Calculated properties

Compound, System, Theory, Remark, Thermochemical threshold at 0 K [eV]
gas-phase ion-pair formation e⁻ + NHtBu → (CH3)2CNH⁺ + CH3⁻ + e⁻, parent molecule: tert-butylaminyl radical, B2GP-PLYP-D3(BJ)//ωB97X-D3(BJ), not checked against measurements, 9.60
gas-phase dissociative electron attachment e⁻ + LaCl2(OMe) → LaCl(OMe)⁻ + Cl, -, ωB97M-V//ωB97X-D3(BJ), not checked against measurements, 4.47
gas-phase ion-pair formation e⁻ + MoCp(allyl)(CO) → Mo(allyl)(CO)⁺ + Cp⁻ + e⁻, -, B2GP-PLYP-D3(BJ)//ωB97X-D3(BJ), not checked against measurements; a ground state's spin is unsure, 9.66
gas-phase dissociative electron attachment e⁻ + Li(dmae) → Li⁻ + dmae, dmae: 2-dimethylaminoethoxo, r²SCAN-D4//ωB97X-D3(BJ), not checked against measurements, 3.36